Computed values

We ran DFT-HSE06 on W₂AsTe₄ in P-3m1 and found that its calculated lowest direct bandgap is 1.37 eV.

We ran DFT-HSE06 on Cr₂O₃F in Pmn2₁ and found that its calculated lowest direct bandgap is 0.81 eV.